DFT-r2SCAN predicts that CuZnPtO4 (Imma, No. 74) has a shear modulus G of 52.1 GPa, a Young's modulus of 142 GPa, a Poisson coefficient of 0.36, a D_calc of 8.29 g/cm3, a bulk modulus under hydrostatic loading of 168 GPa and an AU of 0.55. DFT-r2SCAN predicts that Rb2NaNp3O12 (R-3m, No. 166) has an O 2p orbital occupancy per atom of 4.4 and an occupied O 2p band center relative to the valence band maximum of -2.39 eV.